compound	space group	system	functional	remark	result
D022 vanadium trialuminide	I4/mmm	-	HISS	-	D(E) averaged from about 0.2 eV below to about 0.2 eV above EF 0.126 states/eV per atom
trigonal ordered In0.5Ga0.5Sb0.25As0.75	P3m1	-	rSCAN	-	D(E) averaged from about 0.2 eV below to about 0.2 eV above EF 0.021 states/eV per atom
orthorhombic As2 Ca1 Sr1 Zn1	Cmc21	-	DFT (PBEsol)	-	min. optical phonon freq. at Γ (imag. as negative) 77.45 1/cm
monoclinic ordered Al0.25Sc0.25In0.5N	Cm	-	PET-OMAD-S (machine-learned potential)	-	Voigt–Reuss–Hill shear modulus 108.7 GPa; aggregate Young's modulus Y (VRH) 275.2 GPa; Poisson's ratio (Voigt–Reuss–Hill average) 0.266; longitudinal wave velocity of the polycrystalline aggregate 7.163 km s⁻¹; polycrystalline transverse sound velocity 4.046 km s⁻¹; ΘD (elastic) 599.2 K
rhombohedral Ge1 Sb2 Se4	R-3m	-	DFT (LDA)	-	Voigt–Reuss–Hill shear modulus 33.91 GPa; aggregate Young's modulus Y (VRH) 83.09 GPa; elastic stiffness coefficient c11 111.2 GPa; elastic stiffness coefficient c12 27.77 GPa; elastic stiffness coefficient c13 31.27 GPa; elastic stiffness coefficient c33 63.84 GPa
tetragonal Al6 Ir1 Pt4 Rh1	I4/mmm	-	hybrid DFT (HSE06)	-	calculated band gap Eg 0.0 eV
rhombohedral La1 P1 S1 Y1	R3m	-	rMS-RPBEl	-	formation energy from the elements -1.9 eV per atom
Si2S3O	C2	+2% biaxial strain in the (010) plane	HSE12s	without LO-TO splitting	highest Γ-point phonon frequency 993 1/cm
tetragonal Cr4 Ga1	I4/m	-	RPA@r²SCAN	-	formation energy from the elements 0.0 eV per atom
Zn4SeS2Te	I-4	+2% biaxial strain in the (100) plane, other dimensions held	hybrid DFT (HSE06)	-	calculated minimum vertical band gap 2.414 eV
rhombohedral ordered HgSe0.4Te0.6	R3m	-	Stillinger-Weber (force field)	-	bulk elastic modulus 46 GPa
cubic ordered Mg0.75Zn0.25O	Pm-3m	-	DFT (PBEsol)	-	mean atomic volume 9 Å^3/atom
WTaCu2	P-6m2	on the lattice of TiTaCu2	rev-vdW-DF2	-	calculated band gap Eg 0.0 eV
rhombohedral ordered Mg0.4Cd0.6S0.8Se0.2	R3m	biaxially strained by +1.5% in the (10-10) plane	DSH	-	calculated band gap Eg 2.6 eV
orthorhombic ordered LaCo2Sb0.5As1.5	Amm2	-	DFT (PBEsol)	-	total magnetic moment per atom 0.3 Bohr magnetons per atom
cubic Ni1 Pt3 Si8	Pm-3m	-	DFT (r2SCAN)	-	mean atomic volume 15 Å^3/atom
trigonal ordered ZrS0.5SeTe0.5	P3m1	-	rVV10	-	D(E) averaged from about 0.2 eV below to about 0.2 eV above EF 0.245 states/eV per atom; Voigt–Reuss–Hill shear modulus 20.35 GPa; aggregate Young's modulus Y (VRH) 50.90 GPa; elastic stiffness coefficient c11 95.10 GPa; elastic stiffness coefficient c12 22.32 GPa; elastic stiffness coefficient c13 13.07 GPa
monoclinic ordered Al2Se1.5S1.5	Cm	-	PET-MAD-S 1.6+D3(BJ) (machine-learned potential)	-	mean atomic volume 21 Å^3/atom
monoclinic ordered CuAlSe0.5S0.5Te	C2	-	SCAN	-	electron band mass 0.20 m₀
trigonal Co5 Ir1 Ni3	P31m	-	DFT (PBEsol)	-	mean atomic volume 11 Å^3/atom
SrZnCl4	I41/a	-	hybrid DFT (HSE06)	-	cell parameter a 6.539 angstrom; c lattice constant 14.51 angstrom; crystallographic density Dx 3.156 g/cm3; average nearest-neighbor distance ⟨dNN⟩ 2.413 angstrom; mean bond length at the Sr site for 8-fold coordination 3.037 angstrom
IrSbTe	P213	-	SevenNet-0 (machine-learned potential)	-	mean atomic volume 23 Å^3/atom
orthorhombic Be1 Cd4 Se3 Te2	Imm2	2 GPa	hybrid DFT (HSE06)	-	min. optical phonon freq. at Γ (imag. as negative) 26.88 1/cm
trigonal Cu3 Ni2 Pt1	P3m1	-	DFT (r2SCAN)	-	mean atomic volume 12 Å^3/atom